First-principles data

[DFT-PBEsol] cubic Laves phase NbCo2, Bi-for-Co substitution (BiCo), 1 out of 16: density of states N(E) averaged over approximately EF ± 0.4 eV = 1.435 states/eV per atom
[DFT-r2SCAN] Sr2AgGeSi2 in Fmmm, orthorhombic, neutral Sr vacancy (VSr) (next to 2 Ag, 2 Ge and 8 Si), 24-atom supercell: density of states N(E) averaged over approximately EF ± 0.4 eV = 0.316 states/eV per atom
[DFT-r2SCAN] MnFe2Al in F-43m, cubic, neutral Fe vacancy (VFe) (next to 4 Al and 4 Fe), 32-atom supercell: density of states N(E) averaged over approximately EF ± 0.4 eV = 0.815 states/eV per atom, spin polarization around the Fermi energy = 1.76 %
[DFT-r2SCAN] CaCuAs in P-6m2, hexagonal, neutral Ca vacancy (VCa), 24-atom supercell: density of states N(E) averaged over approximately EF ± 0.4 eV = 0.252 states/eV per atom